DFT results

Bi2MgTe4 in Fd-3m / r2SCAN+rVV10 / crystal density: 6.26 g/cm3 / cohesive energy: 2.84 eV per atom
ZrIBr in Cm, No. 8, temperature: 900, bands: hse06, carriers: holes, doping: 19 / AMSET without the carriers' screening of phonons (r2SCAN's bands fitted to HSE06's, with spin-orbit coupling) / S (AMSET, p = 10¹⁹ cm⁻³, T = 900 K): 465 μV K⁻¹ / maximum p-type power factor at 900 K from AMSET: 52.3 μW/(cm K²) / doping-optimised p-type AMSET power factor along the most favourable axis at 900 K: 85.8 μW/(cm K²) / AMSET p-type PF_best/PF_worst at 900 K and the optimal doping for the best axis: 60.5 / ZT_max (p-type, T = 900 K, κ_ph assumed): 2.61
cesium tetrabromogallate (CsGaBr4) in Pna21, No. 33 / r²SCAN / G: 4 GPa / Young's modulus (Y): 9 GPa
Mg2ZnV2O8 in I-4, No. 82, temperature: 300 / Boltzmann equation in PET-MAD, on a structure that the potential relaxed and DFT didn't / direction-averaged lattice thermal conductivity at room temperature from the phonon BTE with a machine-learning interatomic potential: 1.50 W/(m K) / MLIP-BTE lattice thermal conductivity κ_L in the best-conducting direction at room temperature: 1.72 W/(m K) / lowest directional lattice thermal conductivity at room temperature from the Boltzmann transport equation with a machine-learning interatomic potential: 1.05 W/(m K) / max-to-min anisotropy ratio of the phonon thermal conductivity at room temperature from BTE calculations with a machine-learned force field: 1.65 / orientation-averaged phonon thermal conductivity at room temperature excluding phonon-isotope scattering (BTE with MLIP force constants): 1.50 W/(m K) / mean frequency-normalised phonon linewidth at room temperature from MLIP-based Boltzmann transport: 3.98 %